At the r²SCAN on HSE06 geometries level, the complex formed by Hf-site Al and Hf-site Ta (Al_Hf–Ta_Hf) in HfO2 (hafnia) [Pca2_1] (charge -1, spin 1/2, about C1 symmetry, nucleus: O with 1 Ta at 2.11 Å and 3 Hf at 2.12 to 2.26 Å, 2.11 Å from the atom with the most spin) (remark: the electron may be partly the host's own; the sign means little, as η is near 1) shows a ¹⁷O NQCC of -0.93 MHz.